{"formula": "a-HfO2 (6.7 OH/nm²)", "case": "reaction O-[C2H6ClSi]* + Hf(NMe2)4 → O-Hf(NMe2)3* + [C2H6ClSi]NMe2 (Hf(NMe2)4 = tetrakis(dimethylamido)hafnium) at a full inhibitor layer of dichlorodimethylsilane (bound by SiMe2Cl2 + H* → SiC2H6Cl* + HCl; 3.3 per nm²), 1.19 nm² cell", "xc": "HSE06-D3(BJ)//r2SCAN+rVV10", "remark": "not checked against measurements; one patch of a glass that a learned potential made", "adsorbed-product state energy with respect to the isolated reactants [eV]": 0.91}
{"formula": "bare TiN(100) surface", "case": "Mo(CO)6 adsorbed on a full inhibitor layer of N,N-dimethylaniline (bound by PhNMe2 → C8H10N* + ½ H2; 2.2 per nm²), less one molecule per cell,, 1.78 nm² cell, gas at 10 Pa", "xc": "transition-state theory on rev-vdW-DF2//r2SCAN+rVV10", "remark": "not checked against measurements; its electronic state is in doubt; with estimated vibrations", "common logarithm of the fraction of sites occupied by the intact molecule at equilibrium at 250 °C, disregarding reactions": -3.5}
{"formula": "W(110) with a (2×1) array of threefold-coordinated O adatoms at a coverage of 0.5 ML", "case": "reaction MoCl5 → MoCl4* + Cl* at a full inhibitor layer of aniline (bound by aniline → C6H6N* + ½ H2; 3.5 per nm²), less one molecule per cell,, 1.70 nm² cell", "xc": "r2SCAN+rVV10", "remark": "not checked against measurements; a structure isn't fully relaxed", "adsorbed-product state energy with respect to the isolated reactants [eV]": -2.58}
{"formula": "amorphous SiO2 with 4.1 OH per nm²", "case": "reaction [C8H18O3P]* + Mo(CO)6 → [C8H18O3P]Mo(CO)5* + CO at a full inhibitor layer of octylphosphonic acid (bound by OctPO3H2 + OH* → PC8H18O3* + H2O; 4.1 per nm²), less one molecule per cell,, 1.45 nm² cell, gas at 10 Pa", "xc": "transition-state theory on optB88-vdW//r2SCAN+rVV10", "remark": "not checked against measurements; an unconfirmed saddle; one patch of a glass that a learned potential made; the reference layer relaxed to a lower form; the slab has a lower form; with estimated vibrations", "Arrhenius activation energy at 250 °C, relative to the adsorbed state [eV]": 1.99, "log10 of the first-order rate constant for reaction of the adsorbed species, in s⁻¹, at 250 °C": -7.1, "log10 of the rate constant of the reverse reaction in s⁻¹ at 250 °C": 9.6, "log10 of the reaction probability per surface collision at 250 °C": -17.8}
{"formula": "clean ruthenium (0001) surface", "case": "bis(ethylcyclopentadienyl)ruthenium adsorbed on a full inhibitor layer of phenol (bound by phenol → C6H5O* + ½ H2; 2.5 per nm²), 1.57 nm² cell, gas at 10 Pa", "xc": "transition-state theory on optB88-vdW//r2SCAN+rVV10", "remark": "not checked against measurements; with estimated vibrations", "common logarithm of the fraction of sites occupied by the intact molecule at equilibrium at 250 °C, disregarding reactions": -4.5}